DFT results

| Crystal | Case | Method | Nearest-neighbor H–Ge distance [Å] | Bond-stretching force constant k between H and its nearest Ge neighbor [eV/Å²] | H–O distance (5th to 6th nearest O atoms) [Å] | H–O stretching force constant for the 5th to 6th nearest O atoms [eV/Å²] | Distance from H to each of its 2nd to 3rd closest Ge neighbors [Å] | H–Ge stretching force constant for the 2nd to 3rd nearest Ge atoms [eV/Å²] |
|---|---|---|---|---|---|---|---|---|
| argutite (GeO₂) | H interstitial defect (Hᵢ), defect charge of +1 | PBEsol | 2.29 | 3.0 | 2.30 | -0.4 | 2.43 | 2.4 |